ScTaO4 (I-4m2) was studied in an optimally tuned hybrid (PBE-based, with a spin-orbit correction), where its computed smallest vertical gap minus fundamental gap at the optimally tuned hybrid level equals 0.20 eV.
LuZrCN (P4/mmm) was studied in r²SCAN, where its computed band gap Eg equals 0.00 eV.
Rb7Mn4F18 (R3m) was studied in r2SCAN+U, where its computed direct gap Eg^dir equals 2.68 eV.
Fe5Ti3O12 (P1) was studied in r2SCAN+U, where its largest local moment equals 3.90 μ_B, its magnetization equals 0.00 T and its E(lowest non-FM order) − E(FM) equals -68 meV per magnetic atom.